DFT results

1. tetragonal SmVO4 [I41/amd], holes: HSE absolute Seebeck coefficient S(T = 600 K) at doping level N = 1e+18 cm⁻³ 848 μV K⁻¹, absolute Seebeck coefficient S(T = 600 K) at doping level N = 1e+19 cm⁻³ 650 μV K⁻¹, absolute Seebeck coefficient S(T = 600 K) at doping level N = 1e+20 cm⁻³ 452 μV K⁻¹, absolute Seebeck coefficient S(T = 600 K) at doping level N = 1e+21 cm⁻³ 258 μV K⁻¹
2. Pb4Zr3TiO12 [Cm], electrons as charge carriers: r2SCAN + SOC highest power factor normalised by the relaxation time at 300 K with a Seebeck coefficient of magnitude no less than 100 microvolts per K 5.4 ×10¹⁰ W/(m K² s)
3. MgCoSnO4 [Imma], temp. 600 K: r2SCAN+U κL,a 9.2 W m⁻¹ K⁻¹, b-axis lattice thermal conductivity 11 W m⁻¹ K⁻¹, lattice thermal conductivity along the c axis 8.8 W m⁻¹ K⁻¹
4. Sn2SeS3 [Pm], holes: r2SCAN + SOC (remark: The undoped crystal's own electrons and holes change the coefficient by 10 μV/K or more up to 10¹⁸ per cm³ at 900 K, and the second set's often at heavier doping and lower temperature too. Those values hang on the gap, and on giving electrons and holes the same relaxation time. r2SCAN usually makes a gap too narrow. HSE06 gives these bands a gap of 1.75 eV) absolute Seebeck coefficient S(T = 600 K) at doping level N = 1e+18 cm⁻³ 670 μV K⁻¹, absolute Seebeck coefficient S(T = 600 K) at doping level N = 1e+19 cm⁻³ 472 μV K⁻¹, absolute Seebeck coefficient S(T = 600 K) at doping level N = 1e+20 cm⁻³ 280 μV K⁻¹, absolute Seebeck coefficient S(T = 600 K) at doping level N = 1e+21 cm⁻³ 128 μV K⁻¹
5. CsErZnTe3 [Cmcm]: r2SCAN+rVV10 and r2SCAN Fröhlich coupling constant α for holes 1.58, hole-polaron binding energy Eb 27 meV, m* (hole polaron) 0.57 m0, average ħω_LO 17 meV
6. Ag2BeGeSe4 [I-4], electrons as charge carriers: HSE06 + SOC absolute Seebeck coefficient S(T = 900 K) at doping level N = 1e+18 cm⁻³ -452 μV K⁻¹, absolute Seebeck coefficient S(T = 900 K) at doping level N = 1e+19 cm⁻³ -268 μV K⁻¹, absolute Seebeck coefficient S(T = 900 K) at doping level N = 1e+20 cm⁻³ -151 μV K⁻¹
7. C6H18Cl4MnN2 [P21/c]: r2SCAN+rVV10 magnetic moment per atom 0.00 Bohr magnetons per atom
8. Mg4CdSe5 [P3m1]: HSE electronic part of the relative permittivity (εel) 4.55, refractive index n 2.13, optical anisotropy Δn 0.015, below-gap reflectance 0.131, clamped-ion polarisability 34.3 Å³ per formula unit
9. orthorhombic perovskite NdRhO3, temp. 300 K: r²SCAN heat-carrier mean free path (median) 31 nm, median velocity of the phonons responsible for heat conduction 2.8 km/s, median phonon scattering time for heat-carrying modes 11 ps
10. Ca12Be17O29 [F-43m], temp. 300 K: r²SCAN cubic anharmonic force as a percentage of the harmonic force at classical thermal displacements 15, percent 4-phonon contribution to τ⁻¹ of heat-carrying phonons 4, percent of lattice heat conduction due to interband phonon tunneling 11
11. Ga3AlN4 [Cm]: r²SCAN (remark: signs depend on the cell's orientation) piezoelectric coefficient d11 1.1 pC/N, piezoelectric coefficient d12 -1.3 pC/N, piezoelectric coefficient d13 0.1 pC/N, piezoelectric coefficient d15 4.0 pC/N, piezoelectric coefficient d24 -1.7 pC/N, piezoelectric coefficient d26 -2.5 pC/N
12. SrNiF5 [C2/c]: r2SCAN+U and HSE06 (remark: has imaginary modes) low-frequency dielectric constant 5.2